gas-phase dissociation BH2(OtBu)⁺ → BH2 + OtBu⁺ (rearranged); ωB97M-V//ωB97X-D3(BJ) (remark: not checked against measurements); ΔE_diss(0 K) 2.15 eV
amorphous Si₃N₄ film surface with NH₂ and NH site densities of 4.3 and 4.3 nm⁻², respectively, reaction [C7H5O2]* + HfCl4 → Cl* + [C7H5O2]HfCl3 at a full inhibitor layer of benzoic acid (bound by PhCOOH + NH2* → C7H5O2* + NH3; 4.3 per nm²), less one molecule per cell,, 1.16 nm² cell; HSE06-D3(BJ)//r²SCAN+rVV10 (remark: not checked against measurements; its edge-sharing tetrahedra may be unusually reactive; one patch of a glass that a learned potential made; the slab has a lower form); transition-state energy relative to the separated reactants 1.10 eV; ETS − EIS, with the adsorbed state as initial state (IS) 1.86 eV; energy of the adsorbed products relative to the separated reactants -0.07 eV; ΔE_rxn (separated reactants → separated products) 0.32 eV
Sc impurity at the Σ7 (21-30)[0001] symmetric tilt grain boundary in hexagonal close-packed Ru, one solute atom per 0.61 nm²; DFT-r2SCAN (remark: not checked against measurements; the host has moments that may be an artifact); FS segregation energy with the solute staying at the site exposed by cleavage, substitutional site in bulk Ru as zero (negative = bound) -1.89 eV
amorphous HfO₂/amorphous In₂O₃ heterostructure, Hf atom (bonded to 6 O at 2.02 to 2.43 Å and 1 F at 2.09 Å; bonded to the added F; 0.7 Å into the amorphous HfO2 from the interface) at an O vacancy with added 2 F (charge 0; 0.8 Å into the amorphous In2O3 from the interface) in a stack; r²SCAN ΔSCF on HSE06 geometries (remark: atoms' shifts narrowly missed their lab check; one small model of the interface; the frozen core made Hf's shifts 21% too large in test molecules); Hf 4f binding energy shift relative to the average inside the defect-free amorphous HfO₂ 0.17 eV
clean (100)-oriented TiN surface, reaction MoCl5 → MoCl5* (between the inhibitors) at a full inhibitor layer of methanethiol (bound by MeSH → CH3S* + ½ H2; 6.2 per nm²), less one molecule per cell,, 1.78 nm² cell; rev-vdW-DF2//r²SCAN+rVV10 (remark: not checked against measurements); energy of the adsorbed products relative to the separated reactants -1.76 eV
O-vacancy defect in an a-Ga-Zn-O film composition of Ga:Zn = 1:1 (atomic), 162-atom sample no. 4; r²SCAN + transition-state theory (remark: a learned potential made the glass; not checked against measurements; corrected for the glass's own relaxation); log10 diffusion coefficient (cm²/s) of the defect with charge +2 at T = 100 °C -24.8; log10 diffusion coefficient (cm²/s) of the defect with charge +2 at T = 200 °C -19.9; log10 diffusion coefficient (cm²/s) of the defect with charge +2 at T = 300 °C -16.8; log10 diffusion coefficient (cm²/s) of the defect with charge +2 at T = 400 °C -14.6
gaseous Ga(acac), name: (acetylacetonato)gallium; ωB97M-V without VV10//ωB97X-D3(BJ) (remark: not checked against measurements); mean electronic polarisability at zero frequency 15.8 Å³
reaction SbCl₂(NCO)⁺(g) → SbCl₂⁺(g) + NCO(g); ωB97M-V//ωB97X-D3(BJ) (remark: not checked against measurements); ΔE_diss(0 K) 1.41 eV
migration of atomic nitrogen out toward the Al-terminated (001) face of θ-phase CuAl₂, the most weakly bound atom of an adsorbed layer of 5.5 N atoms/nm² (4 per cell), with the others left on the surface, from its most stable site 2.15 to 4.3 Å deep to that up to 2.15 Å deep; RPBE + harmonic transition-state theory on rescaled rev-vdW-DF2 geometries and vibrations (remark: not checked against measurements); log₁₀ rate constant (s⁻¹) at 200 °C 2.5; log₁₀ rate constant (s⁻¹) at 300 °C 4.3; log₁₀ rate constant (s⁻¹) at 400 °C 5.6
CHC(O)CHC adsorbed on Mo(110); RPBE//rev-vdW-DF2 (remark: the same calculation in rev-vdW-DF2 missed its lab check); reaction energy to form it from the gases CH₄, H₂O and H₂ 4.95 eV
monoclinic HfZrO₄ (HZO) in #7, vacant O site adjacent to a N-on-O substitution (Va_O–N_O), an ordered alloy, in its lowest form at each charge; DD-r²SCAN (remark: its two charges lie on unlike sites or axes; not checked against measurements); transition level ε(1−/0) measured from the VBM 4.53 eV; dε(0/-1)/dP, referenced to the VBM 2 meV/GPa; pressure coefficient of EC − ε(0/-1) 12 meV/GPa
a-SiO₂ with an OH site density of 4.1 sites/nm², reaction O-H* + MoO2Cl2 → O-MoO2Cl* + HCl at a full inhibitor layer of CF3COOH (bound by CF3COOH + OH* → C2O2F3* + H2O; 3.4 per nm²), 1.45 nm² cell; rev-vdW-DF2//r²SCAN+rVV10 (remark: not checked against measurements; one patch of a glass that a learned potential made; the slab has a lower form); transition-state energy relative to the separated reactants 1.14 eV; ETS − EIS, with the adsorbed state as initial state (IS) 1.49 eV; energy of the adsorbed products relative to the separated reactants 0.60 eV; ΔE_rxn (separated reactants → separated products) 0.85 eV
clean TiN(100) vs. amorphous Si₃N₄ (4.3 NH₂/nm², 4.3 NH/nm²), initial uptake of RuO4 after the inhibitor trimethoxy(propyl)silane (100 Pa; a layer with a one-molecule gap in each cell wherever it stays), precursor at 10 Pa; transition-state theory on optB88-vdW//r²SCAN+rVV10 (no better than guessing on published processes) (remark: r2SCAN+rVV10 missed its lab check on sticking probabilities; first steps on ideal surfaces, not a film's selectivity; one patch of a glass that a learned potential made; the slab has a lower form; this approach missed its lab check on selectivity); base-10 logarithm of the TiN(100)-to-Si₃N₄ uptake rate ratio at 150 °C 7.9; base-10 logarithm of the TiN(100)-to-Si₃N₄ uptake rate ratio at 250 °C 7.3
gas-phase reaction MoO2Br2 + Si(OH)(CH3)(OSiH3)2 → MoO2(OSi(CH3)(OSiH3)2)Br + HBr, second reactant: a molecular model of a silanol beside a methyl; surface modeled: a low-k organosilicate; r²SCAN-D4//ωB97X-D3(BJ) (remark: not checked against measurements); H(products) − H(reactants) at 298 K -1.2 kJ/mol
hydrogen-terminated silicon (100)-(2×1) with one hydrogen atom at each end of every dimer, band of the rock of CH3 bonded to C (mixed with the C-C stretch of CH3 bonded to C; rock of CH3 bonded to N; the 4th highest in wavenumber of 4 such; 2 modes per cell) at the reacting site after the step Si-H* + Hf(NEtMe)4 → Si-Hf(NEtMe)3* + HNEtMe, 1.2 nm² cell; r²SCAN+rVV10 (remark: not checked against measurements; this method's intensities are noisy on Si and Ge, and weak ones by twofold or more; the product may have lower forms); IR band intensity per simulation cell (electric field along the surface normal) 4.6 km/mol
POF₃* → PF₂O* + F* on Ir(111); r²SCAN+rVV10//rev-vdW-DF2 (remark: the same calculation in rev-vdW-DF2 missed its lab check); activation energy (Ea) relative to the adsorbed reactant state 0.38 eV; transition-state energy referenced to the vapour-phase reactant -0.26 eV
amorphous InGaZnO4 (cooled at 3 K/ps), O atom (bonded to 1 In, 1 Ga and 1 Zn; 2.89 Å from the defect) at an O vacancy (charge +2; the missing O was bonded to 1 In, 1 Ga and 2 Zn; nearest metals Zn at 2.2 Å, In at 2.5 Å, Ga at 2.7 Å, Zn at 3.0 Å and In at 3.5 Å); LAK on r²SCAN geometries (remark: such values missed their lab check; a learned potential made the glass; includes a lasting rearrangement of the glass; the sign means little, as η is near 1); nuclear quadrupole coupling constant C_Q of ¹⁷O 4.81 MHz
isolated system of one neutral chlorine atom and one neutral cesium atom, lowest electronic state found, spin-unrestricted; scalar-relativistic r²SCAN; number of spin-up minus spin-down electrons with the atoms 2.2 Å apart 0.00; number of spin-up minus spin-down electrons with the atoms 2.4 Å apart 0.00
amorphous Al2O3 with 7.2 OH per nm², MoOCl4 adsorbed on a full inhibitor layer of acetylacetone (enol) (bound by Hacac + OH* → C5H7O2* + H2O; 3.6 per nm²), less one molecule per cell,, 1.11 nm² cell, gas at 10 Pa; transition-state theory on rev-vdW-DF2//r²SCAN+rVV10 (remark: not checked against measurements; a better pose may have been missed; one patch of a glass that a learned potential made; the slab has a lower form; with estimated vibrations); log10(equilibrium coverage) of the molecularly adsorbed species at 400 °C, as a fraction of sites and with reactions neglected -8.6
wurtzite ZnO with Ti on 4.17% of the cation sites and compensating vacancies on 4.17% of the cation sites, stress-free, one quasi-random Zn44Ti2O48 cell, single domain; DFT-r2SCAN (remark: not checked against measurements); stiffness matrix element C11 181 GPa; stiffness matrix element C12 107 GPa; stiffness matrix element C13 94 GPa; stiffness matrix element C33 183 GPa; stiffness matrix element C44 35 GPa
aqueous In(OH)F(H₂O)-OIn(OH)₂(H₂O) + H₂O₂ reaction (In–O cleaved, etchant O–O bond preserved, In₂O₃ cluster model), 3 further explicit waters, etchant at 1 mol/L, a path on which the metal first binds the new group; ωB97M-V/SMD//B3LYP-D4 (remark: this method missed its lab check; in ωB97M-V/SMD it lies below a neighboring minimum, so is no barrier from that side; includes the metal's uptake of water; the metal may hold too few waters; forms with a further bridge, which can be much lower, were left out); relative Gibbs energy of TS2 (hydrogen transfer, 25 °C, separated reactants as zero) -38.5 kJ/mol
amorphous In-Ga-Zn-O (In:Ga:Zn = 3:1:1), Zn atom (bonded to 4 O; 2.95 Å from the defect) at interstitial H (charge -1; as H on metal; nearest metals In at 1.9 Å, In at 1.9 Å, Ga at 2.7 Å, Zn at 3.0 Å and Zn at 3.0 Å); LAK on r²SCAN geometries (remark: such values missed their lab check; a learned potential made the glass; usually not the lowest form at this charge; includes a lasting rearrangement of the glass); ⁶⁷Zn quadrupolar coupling constant C_Q 15.4 MHz
antipolar orthorhombic Pbca HfO₂ with cation fractions of 6.25% indium and 6.25% niobium, stress-free, one quasi-random Hf28In2Nb2O64 cell; DFT-r2SCAN (remark: not checked against measurements); smallest of the three pseudocubic lattice parameters 5.003 Å; intermediate pseudocubic lattice parameter 5.063 Å; long-axis lattice parameter of the pseudocubic cell 5.226 Å
amorphous MoO3 with 4.1 OH per nm² (a model of molybdenum's native oxide), reaction [C4H9S]* + MoO2Cl2 → Cl* + [C4H9S]MoO2Cl at a full inhibitor layer of butanethiol (bound by BuSH + OH* → C4H9S* + H2O; 4.1 per nm²), less one molecule per cell,, 1.46 nm² cell; optB88-vdW//r²SCAN+rVV10 (remark: not checked against measurements; in the adsorbed product the ligand only bridges to the surface; one patch of a glass that a learned potential made); energy of the adsorbed products relative to the separated reactants -0.05 eV